Crystal & Space group & System & Theory & Computed bandgap [eV] \\
\hline
HfSnS$_{2}$Se$_{2}$ & P3m1, trigonal & at p = 1 GPa & GW (G0W0 from PBE) & 1.27 \\
ordered Ge$_{0.25}$Si$_{0.75}$O$_{2}$ & Pmmm, orthorhombic & (001) biaxial strain, ε = +0.8% & GGA-PBEsol & 3.69 \\
ordered Cd$_{0.5}$Zn$_{0.5}$Te & P3m1, trigonal & - & WC & 0.60 \\
CdSnO$_{2}$ & P4mm, tetragonal & - & HSE06@PBE & 1.24 \\